Calculated properties

According to PBEsol, orthorhombic Hf₂O₈SiZr [C222] has a calculated lowest direct band-gap energy E_dir of 3.970 eV.
At the PBE level, PbZn4Se5 [I4/mmm] (at 6 GPa) shows a calculated band gap of 0.0 eV.